{"formula": "gas-phase reaction SiMe3(OH) → SiMe3 + OH", "xc": "a collision-limit estimate on ωB97M-V//PBE0-D3(BJ)", "remark": "not checked against measurements", "log10 of an upper bound on the high-pressure rate constant in s⁻¹ at 200 °C": -42.9, "log10 of an upper bound on the high-pressure rate constant in s⁻¹ at 300 °C": -32.3, "log10 of an upper bound on the high-pressure rate constant in s⁻¹ at 400 °C": -24.9}
{"formula": "α-cristobalite SiO2(101) with 4.9 single silanols per nm²", "case": "reaction O-H* + SiH3(NMe2) → O-SiH3* + HNMe2 (first ligand exchange), 1.63 nm² cell", "xc": "HSE06-D3(BJ)//r2SCAN+rVV10", "remark": "not checked against measurements", "reactant adsorption energy (negative if bound) [eV]": -0.76, "reaction energy after byproduct desorption, relative to the separated reactants [eV]": -0.66, "overall reaction energy at the most favourable site found (isolated reactants → isolated products) [eV]": -0.70, "energy change on going from infinitely separated reactants to surface-bound products, before any desorb [eV]": -1.41, "volatile by-product desorption energy [eV]": 0.75}
{"formula": "amorphous fluorinated silicon oxide (SiOF) with 7 at.% fluorine (simulation cell Si36F8O68)", "case": "reaction Si-F + NH3 → Si-NH2 + HF of one molecule with one Si-F bond, for one representative 1.58 Å bond, attacked Si with Si–F 1.58 Å and Si–O 1.60, 1.61 and 1.61 Å, leaving F bonded to 1 Si", "xc": "rev-vdW-DF2 on r2SCAN+rVV10 geometries", "remark": "the same calculation in r2SCAN+rVV10 missed its lab check on reaction energies; the glass is a bond-switching model", "reaction energy (relative to the gas-phase molecule and pristine glass, by-product in the gas phase, negative if exothermic) [eV]": 0.71}
{"formula": "Sn_Ni substitutional defect 0.7 Å beneath the Ni-terminated (100) surface of δ-Ni2Si", "case": "unit cell with b < a < c, Sn leaves the site during geometry optimization", "xc": "r2SCAN+rVV10 on rescaled rev-vdW-DF2 geometries", "remark": "the same calculation in rev-vdW-DF2 missed its lab check on pure metals; the clean slab may be magnetic", "substitution energy (Sn taken from solid α-Sn, Ni returned to ferromagnetic solid Ni) [eV]": -0.06}
{"formula": "monoclinic HfO2", "sg": "P21/c", "case": "arsenic-for-oxygen substitution (AsO), O site in a shell of 4 Hf, mean radius 2.20 Å, charge states +5 and +4 with net moments of 0 μB and 1 μB respectively, the +5 state being metastable", "xc": "HISS", "remark": "it has rearranged away from the named sites; one charge is never the lowest (negative U); an unsure charge correction; such values missed their lab check", "vertical emission energy for radiative electron capture at charge state +5 [eV]": 1.41, "Franck-Condon photoionization energy for electron release from charge +4 [eV]": 6.36}
{"formula": "an isolated pair of neutral O and F atoms", "case": "lowest electronic state found, relative to the separate atoms", "xc": "scalar-relativistic ωB97M-V", "remark": "not checked against measurements", "interatomic potential at 0.07 Å [eV]": 9411.5, "interatomic potential at 0.1 Å [eV]": 5604.6, "interatomic potential at 0.125 Å [eV]": 3927.9, "interatomic potential at 0.15 Å [eV]": 2880.7, "interatomic potential at 0.2 Å [eV]": 1716.0, "interatomic potential at 0.25 Å [eV]": 1127.2}
{"formula": "In-Ga-Zn oxide (amorphous, 1:1:4 metal atomic ratio)", "case": "Zn atom (neighbours O at 1.93, 1.94 and 2.12 Å; H at 1.64 Å; nearest metal Zn at 2.90 Å; 1.64 Å from the defect) at an O vacancy holding one H (charge +1; as H on metal; the missing O was bonded to 4 Zn; nearest metals Zn at 2.1 Å, Zn at 2.3 Å, Zn at 2.4 Å, Zn at 2.6 Å and Zn at 3.3 Å)", "xc": "HSE06 on r2SCAN geometries", "remark": "such values missed their lab check; a learned potential made the glass; includes a lasting rearrangement of the glass", "C_Q (e²qQ/h) of ⁶⁷Zn [MHz]": 22.6, "quadrupolar asymmetry": 0.59}
{"formula": "the reaction CHCHCHCCHCH* → CHCHCCH* + C2H2* on Ru(10-11)", "xc": "harmonic transition-state theory on optB88-vdW//rev-vdW-DF2", "remark": "the same calculation in rev-vdW-DF2 missed its lab check on barriers", "log10 of the forward rate constant in s⁻¹ at 200 °C": 6.2, "log10 of the forward rate constant in s⁻¹ at 300 °C": 7.4, "log10 of the forward rate constant in s⁻¹ at 400 °C": 8.3, "log10 k_b (s⁻¹ per site, unit coverages) at 300 °C": 4.4}
{"formula": "zinc-blende BP", "sg": "F-43m", "case": "C on P's site", "xc": "r2SCAN with HSE06 band edges", "remark": "this method missed its lab check", "upper limit of the stable charge-state range [e]": 0.00, "lowest stable charge state [e]": -1}
{"formula": "non-crystalline In2O3", "case": "In atom (bonded to 6 O; 3.24 Å from the defect) at interstitial H (charge -1; as a hydroxyl; nearest metals In at 2.7 Å, In at 2.8 Å, In at 2.9 Å, In at 3.0 Å and In at 3.1 Å)", "xc": "DFT (r2SCAN)", "remark": "such values missed their lab check, which had only other elements; a learned potential made the glass; it may ionize in a larger cell; metals trap two of the electrons, and in HSE06 such forms are almost never as stable as charge +1", "C_Q(¹¹⁵In) [MHz]": 94, "quadrupolar asymmetry": 0.41}
{"formula": "gas-phase dissociative ionization e⁻ + SiCl(OMe)2 → SiCl(OMe)⁺ + OCH3 + 2 e⁻", "xc": "CCSD(T)//ωB97X-D3(BJ)", "remark": "not checked against measurements", "thermochemical reaction threshold ΔE(0 K) [eV]": 12.04}
{"formula": "single cesium adatom on suspended monolayer MoS2 (1H polytype) without defects", "case": "adsorption minimum, periodically repeated 81-atom sheet", "xc": "r2SCAN+rVV10", "remark": "the spin state depends on the k-mesh", "HOMO level, with the atom-side vacuum level as zero [eV]": -3.18, "E_LUMO vs. vacuum level on the side with the atom [eV]": -3.11}
{"formula": "Ge–Si bond oxidation by aqueous HO2⁻ in the Ge(OSiH3)2(SiH3)-SiH3 cluster model of native-oxide-covered SiGe", "case": "stepwise oxidative pathway, 1 M etchant, 3 added explicit waters", "xc": "ωB97M-V/SMD//B3LYP-D4", "remark": "this method missed its lab check; ωB97M-V's barriers for Ge and SiGe are far above those from measured etch rates", "activation free energy at 25 °C (largest rise from the reactants or any earlier minimum) [kJ/mol]": 38.1, "base-10 logarithm of the per-bond Eyring rate in s⁻¹ at 25 °C and an etchant concentration of 1 mol L⁻¹": 6.1}
{"formula": "reaction Al(acac)(CH3)2* → Al(acac)(CH3)* + CH3* on Al/Sc-terminated Al3Sc(111)", "case": "acac: acetylacetonate", "xc": "r2SCAN+rVV10//rev-vdW-DF2", "remark": "the same calculation in rev-vdW-DF2 missed its lab check", "reaction barrier measured from the adsorbed reactant [eV]": 1.00, "transition-state level on the energy profile, with the gas-phase reactant as zero [eV]": -0.59}
{"formula": "the reaction CH3NH2* → CH2NH2* + H* on Si/Ti-terminated C54-TiSi2(131) (axes a < b < c)", "xc": "r2SCAN+rVV10//rev-vdW-DF2", "remark": "not checked against measurements", "reaction energy for separately adsorbed reactants and products [eV]": 0.40}
{"formula": "gas-phase dissociative ionization e⁻ + Hf(MeCp)2Me(OMe) → Hf(MeCp)2Me⁺ + OCH3 + 2 e⁻", "xc": "PBE0-D3(BJ)//ωB97X-D3(BJ)", "remark": "not checked against measurements", "thermochemical reaction threshold ΔE(0 K) [eV]": 9.83}
{"formula": "Ni2In3", "sg": "P-3m1", "case": "r2SCAN structure", "xc": "LAK", "ballistic conductance per unit area across the (0001) plane [×10¹⁵ S/m²]": 0.405, "ballistic conductance per unit area across the (10-10) plane [×10¹⁵ S/m²]": 0.527, "ballistic conductance per unit area across the (11-20) plane [×10¹⁵ S/m²]": 0.517, "ballistic conductance per unit area across the (10-11) plane [×10¹⁵ S/m²]": 0.498}
{"formula": "rutile-phase TiO2 in which, per 16 formula units, Ta occupies 4 of the Ti sites and 1 Ti site is left empty", "case": "stress-free F222 structure, lowest-energy arrangement identified", "xc": "r2SCAN+rVV10", "remark": "not checked against measurements; the rutile cell can't hold a distortion that may lower it", "average Ti–ligand bond length [Å]": 1.950, "min. Ti bond length [Å]": 1.809, "ECN of Ti": 5.8, "Δr_max(Ti) from the ideal site [Å]": 0.11, "average Ta–ligand bond length [Å]": 1.970, "min. Ta bond length [Å]": 1.864}
{"formula": "aqueous cleavage of the Si-O bond of SiF3-OSO2OH (a cluster model of SiO2 in sulfuric acid) by H3PO4", "case": "with 3 extra explicit water molecules and 1 M etchant, via an associative route", "xc": "ωB97M-V/SMD//B3LYP-D4", "remark": "this method missed its lab check", "ΔG(separated reactants → product complex) at 25 °C [kJ/mol]": -43.0}
{"formula": "In2O3 (Ia-3) with F on 4.17% of the O sites (1.9×10²¹ cm⁻³)", "case": "periodic array of neutral dopants, at the undoped r2SCAN lattice", "xc": "DFT (r2SCAN)", "remark": "not checked against measurements", "direction-averaged linear strain of the lattice at zero stress [%]": 0.430, "ratio of linear lattice strain to dopant concentration, ε/N [Å3]": 2.25, "calculated shift in band-gap energy when only the dopants' lattice strain is included [eV]": -0.073}
{"formula": "amorphous In-Zn oxide (In:Zn = 1:3)", "case": "O atom (bonded to 4 Zn; 3.08 Å from the defect) at interstitial H (charge -1; as a hydroxyl; nearest metals Zn at 2.3 Å, Zn at 2.4 Å, In at 2.7 Å, Zn at 2.7 Å and Zn at 2.8 Å)", "xc": "DFT (r2SCAN)", "remark": "not checked against measurements; a learned potential made the glass; it may ionize in a larger cell; metals trap two of the electrons, and in HSE06 such forms are almost never as stable as charge +1; without the cell's charged background, about 0.2 eV higher per unit of positive charge; with the core hole its sign may differ", "O 1s XPS binding energy shift (initial-state approximation) referenced to the mean of all O sites in the defect-free film [eV]": -0.60, "ΔE_B(O 1s, initial state) with respect to the same site in the defect-free cell [eV]": -0.53}
{"formula": "SiIOH* on Si-terminated Mo5Si3(110)", "xc": "rev-vdW-DF2", "minimum adsorbate–surface Si–Mo distance [Å]": 2.51, "O–H bond distance in the adsorbate [Å]": 0.97, "O–Si bond distance in the adsorbate [Å]": 1.66, "Si–I bond distance in the adsorbate [Å]": 2.53}
{"formula": "Al6Re", "sg": "Cmcm", "case": "interstitial aluminum (Al_{i})", "xc": "r2SCAN + transition-state theory with r2SCAN vibrations", "remark": "this method missed its lab check on diffusion in compounds", "log₁₀ of the defect's own diffusivity parallel to a (cm²/s, not multiplied by defect concentration) at 300 °C": -8.1}
{"formula": "the reaction CH3CH2CHC* → CH3CHCHC* + H* on Co(0001)", "xc": "rev-vdW-DF2", "remark": "not checked against measurements", "reaction energy for separately adsorbed reactants and products [eV]": 0.00}